First-principles data

scandium molybdenum boride ScMo3B8 (space group Fmmm, #69), (021) facet by DFT (r2SCAN) => surface energy γ 1.68 J m-2
Mn5SiB2 (space group I4/mcm, #140), (001) facet by DFT (r2SCAN) => surface energy γ 2.12 J m-2
LaPt2Au3 intermetallic (space group Imm2, #44), (112) facet by DFT (LDA) => surface energy γ 1.55 J m-2
Ca5Au2Tl4 intermetallic (space group Pbam, #55), (320) facet by DFT (r2SCAN) => surface energy γ 0.79 J m-2
TaNi2Be intermetallic (space group P6_3/mmc, #194), (10-16) facet, without spin polarization by DFT-PBEsol => surface energy γ 2.95 J m-2
ZrAgRbTeS2 (space group P2_1/m, #11), (110) facet by DFT (r2SCAN) => surface energy γ 0.36 J m-2
magnesium thallium tin arsenide Mg2TlSn2As5 (space group P-4, #81), (211) facet by r2SCAN+rVV10 => surface energy γ 0.78 J m-2
(SF6)(F2) (space group C2/m), (20-5) surface by r2SCAN+rVV10 => surface energy γ 0.09 J m-2
Hf3GaYGdN3 (space group C2/m, #12), (101) facet by DFT (r2SCAN) => surface energy γ 2.01 J m-2
Si16C15N (space group Pm), (010) surface by DFT (r2SCAN) (remark: may be polar) => surface energy γ 2.32 J m-2
B3AsP2 (space group Cc, #9), (13-3) facet by DFT (r2SCAN) => surface energy γ 1.91 J m-2
YGe3 (space group Cmcm), (131) surface by DFT (r2SCAN) => surface energy γ 0.91 J m-2
YOF (space group Pnma), (011) surface by DFT (r2SCAN) => surface energy γ 1.05 J m-2
Lu8Ge3RuO20 (space group P1, #1), (10-1) facet by DFT (r2SCAN) => surface energy γ 1.01 J m-2
calcium scandium oxide CaSc3O5 (space group Cmcm, #63), (130) facet by DFT (r2SCAN) => surface energy γ 1.07 J m-2
zirconium molybdenum carbide ZrMoC2 (space group P6_3/mmc, #194), (10-10) facet by DFT (r2SCAN) => surface energy γ 2.81 J m-2
TiGeF6 (space group P2_13, #198), (210) facet by DFT (r2SCAN) (remark: perhaps lowered by a distortion) => surface energy γ 0.21 J m-2
tantalum gallium silicide Ta3Ga2Si4 (space group Fddd, #70), (031) facet by DFT (r2SCAN) => surface energy γ 2.08 J m-2
iridium platinum phosphide Ir3PtP2 (space group I4_1md, #109), (112) facet by DFT-PBEsol => surface energy γ 1.99 J m-2
yttrium gallium fluoride YGaF6 (space group R-3, #148), (01-12) facet, alternative termination by r2SCAN+rVV10 => surface energy γ 0.90 J m-2
Al5BeAg5CaTe12 (space group C2, #5), (12-2) facet by DFT (r2SCAN) => surface energy γ 0.33 J m-2
radium titanium oxide Ra7Ti8O24 (space group Pm-3m, #221), (210) facet by r2SCAN+rVV10 => surface energy γ 1.05 J m-2
RbBaScWO6 (space group F-43m), (100) surface by DFT (r2SCAN) => surface energy γ 1.06 J m-2
Cu3Ge2Nb2O12 (space group C2/m, #12), (021) facet by r2SCAN+U (remark: may be polar) => surface energy γ 1.30 J m-2